DFT results

hydrogen-covered silicon (001)-2×1 surface with its in-plane lattice parameter changed by +3.0%, reaction Si3H8(g) + H* → SiH3* + Si2H6(g) (exchange with a surface group; the molecule's Si atom gives one of its own H atoms to the leaving group, and takes the surface's) at a surface Si atom, periodic surface cell, 2.51 nm² by HSE06-D3(BJ)//r2SCAN+rVV10 (remark: not checked against measurements) → adsorption energy before reaction, E(adsorbed) − E(separated) -0.68 eV, energy change on going from the separated reactants to the separated products -0.32 eV, reaction energy excluding product desorption (separated reactants to adsorbed products) -0.69 eV, desorption energy of the gas-phase product 0.37 eV